Computed values

Within PBEsol, Te substituting for Sb in In2PSb (space group R3m) (1 in 7) is found to have a lattice constant a of 4.397 Å, a lattice constant c of 21.63 Å, a mean distance from the doped site to its 4 nearest neighbours of 2.880 Å and a change in volume per atom of 1.063 %.

Within PBE, phosphorus incorporated on the carbon sublattice (site 4 of 6) in TiSiC2 (space group P3m1) (1 in 18) is found to have a lattice constant a of 3.213 Å, a lattice constant c of 16.28 Å, a mean distance from the doped site to its 4 nearest neighbours of 2.339 Å and a change in volume per atom of 2.665 %.

A 2D sheet of 3R-WS2 (1 layer) was studied in LDA, where its electron affinity equals 3.8 eV.

Within LDA, an AgPAsI(110) slab (space group Pmm2) (5.5 Å film) is found to have a calculated band gap of 0.3 eV.

Within r2SCAN, Mg3PAs (space group Cmme) is found to have a calculated band gap of 0.8 eV.

a rock-salt ScN(001) slab (space group Fm-3m) (11.3 Å film) was studied in PBEsol (remark: doubtful: it includes the strain energy of another functional's geometry), where its surface energy equals 1.4 J/m2.

SnMg2SiN4 (space group I-4) was studied in PBEsol, where its hole mass (harmonic mean over directions) equals 1.070 m_e.

Within LDA, a neutral missing selenium atom in a sheet of CdSbSe3 (30-atom cell) is found to have a calculated widest gap near the Fermi level of 0.683 eV and a calculated gap between filled and empty levels of 0.683 eV.

Within PBEsol, LiPdGa2 (space group Fm-3m) is found to have a density of states within about 0.4 eV of the Fermi level of 0.235 states/eV per atom.

a Zn2STe(11-20) slab (space group R3m) (6.1 Å film) was studied in LDA, where its calculated smallest direct gap equals 1.985 eV.

a t-ZrO2(100) slab (7.2 Å film) was studied in PBEsol, where its surface energy equals 1.1 J/m2. Experiment gives ZrO2 (tetragonal, P42/nmc) a mean surface energy of 0.9 J/m² (powder, nanostructure, surface enthalpy, nanocrystalline, area from XRD crystallite size, oxide melt solution calorimetry).

Within r2SCAN, HfWS4 (space group Pmma) is found to have a density of states within about 0.4 eV of the Fermi level of 0.447 states/eV per atom.